First-principles data

[LAK on r2SCAN geometries] SiGe (F-43m) with N on 6.25% of the Ge sites (1.5×10²¹ cm⁻³), ordered alloy, periodic array of neutral dopants, at the undoped r2SCAN lattice, site symmetry 3m, no spin-orbit coupling (remark: not checked against measurements; another form is close in energy, and other methods may prefer it; other states lie between the host-like edges): computed bandgap from the top of the filled bands to the bottom of the empty bands in the doped cell, on the sampled k-mesh = 0.432 eV
[rev-vdW-DF2] reaction Mo(N(CH3)2)4* → Mo(CH3NCH2)(N(CH3)2)3* + H* on Mo(110) (remark: this method missed its lab check): transition-state energy relative to the adsorbed reactant = 0.39 eV, transition-state energy referenced to the vapor-phase reactant = -3.62 eV
[RPBE] Ta5 cluster on Ir(111), lowest-energy structure found, unreacted with the surface (remark: the same calculation in r2SCAN+rVV10 missed its lab check): cluster binding energy per atom vs. separated adatoms on the surface (positive = bound) = -0.31 eV, E_f/atom, referenced to the bulk metal = 0.34 eV, mean adsorption energy per atom relative to free atoms (positive = exothermic) = 7.14 eV, ΔE of fission into supported clusters of size 3 and 2 = 0.08 eV
[r²SCAN] amorphous InGaZnO4 (cooled at 270 K/ps), O atom (bonded to 3 In and 1 Zn; 3.62 Å from the defect) at interstitial H (charge -1; as H on metal; nearest metals Ga at 1.8 Å, Zn at 1.8 Å, Zn at 2.0 Å, Ga at 2.7 Å and In at 3.5 Å) (remark: such values missed their lab check; a learned potential made the glass; usually not the lowest form at this charge): ¹⁷O C_Q = 2.01 MHz, EFG asymmetry parameter η = 0.65
[ωB97X-D3(BJ)] the transition state of the gas-phase reaction Ru(cyclo[CHCHCHCHN])(EtCp) + SiH(NH2)3 → RuH(EtCp) + Si(NH2)3(cyclo[NCHCHCHCH]), singlet path; second reactant: a molecular model of a hydride on nitride; surface modeled: silicon nitride (remark: another of the model's groups binds in the highest saddle, which may lie too low): imaginary frequency magnitude = 79 cm^-1, d(Ru–N) of the additional bond between the reactants = 2.19 Å, Mayer bond order (MBO) of the additional Ru–N bond linking the reactants = 0.39, d(Ru–Si) of the additional bond between the reactants = 2.48 Å, Mayer bond order (MBO) of the additional Ru–Si bond linking the reactants = 0.33, net charge of the first reactant fragment from Hirshfeld population analysis = -0.04 e
[optB88-vdW//rev-vdW-DF2] elementary step cyclo[C(C)CHCHCHCH]* → cyclo[C(C)CCHCHCH]* + H* on the Rh(211) surface (remark: not checked against measurements): reaction energy with each species adsorbed separately = 0.41 eV
[transition-state theory on r2SCAN+rVV10] Cu(111) (clean surface), reaction Ru(EtCp)2 → C14H17Ru* + H* (by C-H scission; Ru(EtCp)2 = bis(ethylcyclopentadienyl)ruthenium) at a full inhibitor layer of CF3COOH (bound by CF3COOH → C2O2F3* + ½ H2; 6.1 per nm²), less one molecule per cell,, surface cell area 1.48 nm², p = 10 Pa (remark: not checked against measurements; assumes that the H is carried off; the adsorbed precursor is ionized, so this holds only at about one per cell; with estimated vibrations): log10 of the site-normalized net reaction rate in s⁻¹ at 150 °C, with competing channels neglected = -4.5, log10 of the site-normalized net reaction rate in s⁻¹ at 250 °C, with competing channels neglected = -3.8, log10 of the site-normalized net reaction rate in s⁻¹ at 350 °C, with competing channels neglected = -3.2
[rev-vdW-DF2 on r2SCAN+rVV10 geometries] single Na atom on freestanding monolayer 1H-WSe2 with one W and its six coordinating Se atoms removed (remark: not checked against measurements; the empty opening is metastable; leaving the opening costs more): ΔE‡ for passage through the sheet, relative to the landing site = 0.25 eV
[HISS] single F-for-O substitution in an amorphous oxide with cation composition In:Ga:Zn = 2:3:1, in place of an O atom that had two Ga neighbors at 1.85 and 2.02 Å and one In neighbor at 2.09 Å (remark: a learned potential made the glass; not checked against measurements; one site in one model): V_O filling energy per ½F2 (charge 0 vacant, +1 occupied, ε_F at the CBM, negative if energy is released) = -4.53 eV, V_O filling energy per ½F2 (charge +2 vacant, +1 occupied, ε_F at the CBM, negative if energy is released) = -4.81 eV
[a collision-limit estimate on r2SCAN-D4//PBE0-D3(BJ)] gas-phase reaction ReI(CO)5 → Re(CO)5 + I (remark: not checked against measurements): log10(k∞,max/s⁻¹) at 200 °C = -9.7, log10(k∞,max/s⁻¹) at 300 °C = -5.0, log10(k∞,max/s⁻¹) at 400 °C = -1.7
[HSE06 (relaxed in HSE06)] one excess H2O in molecular or dissociated (2 OH) form in a-InGaZnO (In/Ga/Zn = 3/1/2), mean over sites beside voids, Fermi level at the conduction band minimum, against water vapour (remark: a learned potential made the glass; not checked against measurements, and a related check on crystals missed; without dispersion): formation energy (charge 0, as two hydroxyls) = -0.95 eV, formation energy (charge 0, as a whole molecule) = -0.29 eV
[HSE06] beta-Si3N4 in P63/m, N on Si's site, net spin 1 μB at charge +2 and 0 μB at charge +1 (remark: a lower electronic state was found; from an extrapolated curve; such values missed their lab check): reorganisation energy λ for q = +2, starting at the q = +1 equilibrium geometry = 2.19 eV
[rev-vdW-DF2] adsorbate-free W(110) surface, ordered monolayer of the amine C6H7N (R-NH2 → RNH2*, R = phenyl), 4.04 molecules/nm², 2 per cell (remark: this kind of calculation missed its lab check; such changes were mostly too negative): work-function modification Δϕ due to the coating = -2.13 eV
[PBE0-D3(BJ)//ωB97X-D3(BJ)] the gas-phase dissociative ionization e⁻ + InMe(NMe2)2 → In(NMe2)2 + CH3⁺ + 2 e⁻ (remark: not checked against measurements): minimum energy thermochemically required for the reaction at 0 K = 12.52 eV
[scalar-relativistic PBE0] an isolated pair of neutral I and Ta atoms, lowest electronic state found, classical scattering by the repulsive part of the potential, by centre-of-mass energy (remark: not checked against measurements): momentum transfer cross-section σ_mt at a collision energy of 100 eV = 5.86 Å², momentum transfer cross-section σ_mt at a collision energy of 300 eV = 3.73 Å², momentum transfer cross-section σ_mt at a collision energy of 1000 eV = 2.11 Å², momentum transfer cross-section σ_mt at a collision energy of 3000 eV = 1.19 Å²
[PBEsol on HSE06 geometries] Al2O3 on As-terminated GaAs(001), model's 2 Al atoms bonded to five O and one As in the amorphous Al2O3 in a stack (remark: atoms' shifts narrowly missed their lab check; one small model of the interface; the frozen core made Al's shifts 12% off in test molecules): mean initial-state ΔBE(Al 2p) relative to the a-Al2O3 interior average = 0.07 eV, lowest initial-state contribution to the aluminum 2p chemical shift from the mean peak position inside the amorphous Al2O3 = -0.23 eV, upper end of the range of initial-state Al 2p binding-energy shifts from the average line inside the a-Al2O3 = 0.37 eV
[r2SCAN+rVV10] B1-phase AlN with Mg occupying 8.33% and Ti occupying 8.33% of cation sites, cell and ions relaxed to zero stress, single Al40Mg4Ti4N48 SQS cell: volume/cation = 16.94 Å^3
[transition-state theory on optB88-vdW//r2SCAN+rVV10] a-Al2O3 slab with 7.2 surface OH per nm², reaction C4H12NOSi* + H2O → C4H13NOSi + OH* at a full inhibitor layer of bis(dimethylamino)dimethylsilane (bound by SiMe2(NMe2)2 + H* → SiC4H12N* + C2H7N; 1.8 per nm²), surface cell area 1.11 nm², p = 10 Pa (remark: r2SCAN+rVV10 missed its lab check on layers' densities and losses; one patch of a glass that a learned potential made; the slab has a lower form): Arrhenius activation energy referenced to the adsorbed state at 250 °C = 1.10 eV, common logarithm of the forward reaction rate coefficient (per second, from the adsorbed state) at 250 °C = 2.3, log10 of the backward rate constant (s⁻¹) at 250 °C = 13.0, log10 of the reactive sticking probability at 250 °C = -8.5
[optB88-vdW//rev-vdW-DF2] EtCpH adsorbed on Ni/Si-terminated NiSi(111), EtCpH: 1-ethylcyclopentadiene (remark: the same calculation in rev-vdW-DF2 missed its lab check): E_ad (negative = bound) = -2.02 eV, formation energy relative to CH4(g) and H2(g) = 5.06 eV
[scalar-relativistic r2SCAN] an isolated pair of neutral V and Ir atoms, lowest electronic state found, spin-unrestricted: net number of unpaired electrons at 1.3 Å = 2, net number of unpaired electrons at 1.4 Å = 2, net number of unpaired electrons at 1.5 Å = 2, net number of unpaired electrons at 1.6 Å = 2, net number of unpaired electrons at 1.8 Å = 2
[transition-state theory on rev-vdW-DF2//r2SCAN+rVV10] bare (100) face of TiN, MoOF4 adsorbed on a full inhibitor layer of bis(dimethylamino)dimethylsilane (bound by SiMe2(NMe2)2 → SiC4H12N* + C2H6N*; 1.1 per nm²), less one molecule per cell,, simulation cell cross-section 1.78 nm² (remark: not checked against measurements; its electronic state is in doubt; with estimated vibrations): activation energy for molecular desorption from the Arrhenius equation at 400 °C = 4.61 eV, log10 of the molecular desorption rate constant in s⁻¹ at 250 °C = -26.0, log10 of the molecular desorption rate constant in s⁻¹ at 400 °C = -16.1, log10 of the molecular desorption rate constant in s⁻¹ at 550 °C = -9.8
[r2SCAN+rVV10] M-phase (P21/c) ZrO2 (-101) film with 8 layers of metal ions and vacuum on both sides, NH3 uptake: 3 per 35 Å² per face (remark: not checked against measurements; some molecules are loosely bound and turn easily; sensitive to the arrangement of H): average cation–NH2 bond length for NH2 coordinated to 2 cations on the lower-vacuum-level face = 2.33 Å, avg. Bader charge of 2-fold cation-coordinated NH2 on the slab face with lower E_vac = -0.64 e, mean bond distance of NH3 attached to 1 cation on the side with the lower vacuum level = 2.46 Å, mean net charge per NH3 from Bader analysis (bound to 1 cation, lower-vacuum-level face) = 0.04 e, average bond length d_avg of O coordinated to 3 metal atoms at the surface with lower E_vac = 2.11 Å, average net charge from Bader partitioning for oxygen bonded to 3 cations at the surface with the lower vacuum energy level = -1.32 e
[ωB97M-V/C-PCM//B3LYP-D4] aqueous reaction H2O2 + H15FOSi10 (SMILES O[Si]1(F)[SiH]2[SiH2][SiH]3[SiH2][SiH]([SiH2]2)[SiH2][SiH]1[SiH2]3) → H2O + H15FO2Si10 (SMILES O[Si]1(F)O[SiH]2[SiH2][SiH]3[SiH2][SiH]([SiH2]2)[SiH2][SiH]1[SiH2]3), in pure water, 1 M undissociated molecules, continuum solvation only (remark: checked against only a few measurements): change in Gibbs energy on reaction at 25 °C = -519.0 kJ mol⁻¹
[transition-state theory on optB88-vdW//r2SCAN+rVV10 (no better than guessing on published processes)] bare Cu(111) against ZrO2(-111) (monoclinic, hydroxylated, 4.5 bridging OH per nm²), initial uptake of HfCl4 after the inhibitor pyridine (100 Pa; a full layer wherever it stays), at 10 Pa precursor (remark: r2SCAN+rVV10 missed its lab check on sticking probabilities; first steps on ideal surfaces, not a film's selectivity; the limits are for a further step that takes 1 s or no time; this approach missed its lab check on selectivity; uptake on Cu(111) is rough; uptake on ZrO2 may be too high): minimum log10 ratio of the uptake rate on Cu(111) to that on ZrO2 at 150 °C = -8.1, minimum log10 ratio of the uptake rate on Cu(111) to that on ZrO2 at 250 °C = -9.6, minimum log10 ratio of the uptake rate on Cu(111) to that on ZrO2 at 350 °C = -10.6, log10(uptake rate on Cu(111) / uptake rate on ZrO2) at 150 °C, upper limit = 0.0, log10(uptake rate on Cu(111) / uptake rate on ZrO2) at 250 °C, upper limit = 0.0, log10(uptake rate on Cu(111) / uptake rate on ZrO2) at 350 °C, upper limit = 0.0
[r²SCAN] InGaZnO4 (R3m) with B on 25% of the In sites (3.1×10²¹ cm⁻³), crystal with Ga and Zn in separate layers, periodic array of neutral dopants, at the undoped r2SCAN lattice, site symmetry m (remark: not checked against measurements; the host is distorted throughout the cell): interatomic distance from B averaged over its first nearest neighbors (1NN) = 2.313 Å, shortest B nearest-neighbor distance = 1.388 Å, longest B nearest-neighbor bond length = 3.549 Å, deviation of the boron position from the ideal site = 1.140 Å, mean NN distance d_NN of the replaced atom (undoped host) = 2.188 Å, mean lattice strain Δa/a on cell relaxation = -0.081 %
[scalar-relativistic PBE0] isolated neutral Kr–Cs atom pair, pair energy minus the sum of the isolated-atom energies, lowest state found (remark: not checked against measurements): pair interaction energy at an interatomic distance of 1.3 Å = 93.23 eV, pair interaction energy at an interatomic distance of 1.4 Å = 67.95 eV, pair interaction energy at an interatomic distance of 1.5 Å = 50.05 eV, pair interaction energy at an interatomic distance of 1.6 Å = 36.87 eV, pair interaction energy at an interatomic distance of 1.8 Å = 20.23 eV, pair interaction energy at an interatomic distance of 2 Å = 11.12 eV
[HISS] interstitial H in amorphous In-Zn oxide (In:Zn = 1:3), 153-atom sample no. 7, Fermi level at the conduction band minimum, against ½H2 (remark: a learned potential made the glass; the activation energy is too high, to judge by measurements): combined formation (lowest) and long-range migration energy, E_f + E_b, in the +1 charge state = 0.32 eV
[harmonic transition-state theory on optB88-vdW//rev-vdW-DF2] the reaction CH3CH2CH2C* → CH3CH2CHC* + H* on Ru(10-11) (remark: the same calculation in rev-vdW-DF2 missed its lab check on barriers): lg(k_fwd/s⁻¹) at 200 °C = 8.1, lg(k_fwd/s⁻¹) at 300 °C = 9.0, lg(k_fwd/s⁻¹) at 400 °C = 9.7, log10 of the reverse reaction rate per site in s⁻¹ at unit coverages and 300 °C = 7.8
[TASK on r2SCAN+rVV10 geometries] ferroelectric Pca2_1 HfO2(001) film sandwiched between N-terminated WN(0001) electrodes under short-circuit conditions, monodomain ferroelectric 8 cation layers thick, NiAs-phase WN strained to be commensurate with it, sharp interfaces, zero of polarization at cubic fluorite (remark: the same calculation in r2SCAN+rVV10 missed its lab check; the electrode is strained by up to 6.7%; an electrode reconstructed; includes any change in the interface's bonding): electron barrier change ΔΦ_n upon polarization switching (away from the electrode minus toward it) = -2.81 eV
[r2SCAN+rVV10] the 180° domain wall on (21-30) in wurtzite Al0.750Ga0.250N, an IDB* with a kink every 2½ cells, whose step moves those kinks, one random arrangement of 216 sites: lattice parameter a of a single domain = 3.121 Å, cell length c (monodomain) = 5.031 Å
[PBE0-D3(BJ)] gas-phase reaction SiMe2(NMe2)2 + HF → SiMe2F(NMe2) + HNMe2: absolute value of the TS imaginary frequency = 232 cm^-1, F···H separation in the TS structure for the bond undergoing scission = 1.393 Å, Si···N separation in the TS structure for the bond undergoing scission = 1.906 Å, transition-state N-H bond length (bond being formed) = 1.088 Å, transition-state Si-F bond length (bond being formed) = 2.289 Å
[r2SCAN-D4/SMD//B3LYP-D4 with no outer waters] aqueous conversion of [Sr(C4H4O6)(H2O)7] (capped square antiprismatic, singlet, ligand bound by 2 carboxyl O, protonated at alcohol O ×2) to [Sr(C4H4O6)(H2O)6] (dodecahedral, singlet, ligand bound by 2 carboxyl O, protonated at alcohol O ×2), balanced by liquid water; ligand, in any protonation state: L-tartrate (remark: not checked against measurements): standard Gibbs energy difference (products − reactants) at 25 °C = -9.2 kJ mol⁻¹